{"formula": "BeCdZn2Se4", "sg": "Cm", "xc": "r2SCAN meta-GGA", "volume per atom [A^3/atom]": 22.7}
{"formula": "AgCl3", "sg": "R-3m", "xc": "DFT-LDA", "remark": "doubtful: it relaxed to a cell whose proportions differ from the given one's by over 8%", "volume per atom [A^3/atom]": 23.5}
{"formula": "Ni5AuSn6", "sg": "R-3", "case": "at a pressure of 12 GPa", "xc": "PET-OMat-S (machine-learned potential)", "volume per atom [A^3/atom]": 16.8}
{"formula": "Pt2SSe", "sg": "P-4m2", "xc": "r2SCAN meta-GGA", "volume per atom [A^3/atom]": 20.1}
{"formula": "TiNb2RuN4", "sg": "Pmm2", "xc": "PET-OMAD-S (machine-learned potential)", "volume per atom [A^3/atom]": 10.7}
{"formula": "Cu2GeS2Se", "sg": "Imm2", "case": "+0.5% biaxial strain in the (001) plane", "xc": "DFT (PBEsol)", "volume per atom [A^3/atom]": 19.0}
{"formula": "GePbC3", "sg": "R-3m", "xc": "rVV10", "volume per atom [A^3/atom]": 14.2}
{"formula": "Hg4Zn2SeTe5", "sg": "Cm", "xc": "DFT (PBEsol)", "volume per atom [A^3/atom]": 31.2}
{"formula": "Ti3TaZn2", "sg": "P-3m1", "xc": "r2SCAN+SOC", "volume per atom [A^3/atom]": 16.0}
{"formula": "Cu2HgSnSe2Te2", "sg": "Fmm2", "case": "ε_[010] = -1%, uniaxial", "xc": "r2SCAN meta-GGA", "volume per atom [A^3/atom]": 27.3}
{"formula": "La3CoSn", "sg": "Pm-3m", "xc": "HISS+SOC", "volume per atom [A^3/atom]": 29.4}
{"formula": "C2INO", "sg": "P-1", "case": "at a pressure of 2 GPa", "xc": "HSE06+D3", "volume per atom [A^3/atom]": 18.6}